Formula & Space group & System & Method & Remark & Initial-state Mo 3d binding-energy shift from the perfect crystal (mean over 3 atoms 1.8 Å from the defect's centre) [eV] & Initial-state S 2p binding-energy shift from the perfect crystal (mean over 6 atoms 3.4 Å from the defect's centre) [eV] & Initial-state S 2p binding-energy shift from the perfect crystal (mean over 6 atoms 3.6 Å from the defect's centre) [eV] \\
\hline
2H-molybdenum disulfide & P6_3/mmc & N_{S}–F_{S} center, 2H polytype, at the measured lattice, charge 0 & r²SCAN & such values missed their lab check, which had only other elements & 0.35 & 0.02 & 0.07 \\